First-principles data

GaAl3P4 in P-43m, interstitial C, an ordered alloy / r2SCAN (remark: the spin is unsure; a lower state may be missing) / number of unpaired spins in charge state +2 0.0 / number of unpaired spins in charge state +1 1 / number of unpaired spins in charge state 0 2 / number of unpaired spins in charge state -1 1 / number of unpaired spins in charge state -2 0.0 / C local moment for q = +1 (PAW sphere) 0.29 μ_B